When ScHf3N4 (Pm-3m, No. 221) is calculated with DFT-r2SCAN, the strain at the best match to diamond(001) that keeps its symmetry is 11.6 %, the smallest cell that fits diamond(001) within 2% is 82 Å², the strain at the best simple match to diamond(001) that keeps its symmetry is 11.6 % and the strain at the best simple match to diamond(001) is 11.6 %. When YPaC3 (P4/mmm, No. 123) is calculated with DFT-r2SCAN, the strain at the best match to diamond(001) that keeps its symmetry is 1.1 %, the smallest cell that fits diamond(001) within 2% is 13 Å², the strain at the best simple match to diamond(001) that keeps its symmetry is 1.1 % and the strain at the best simple match to diamond(001) is 1.1 %.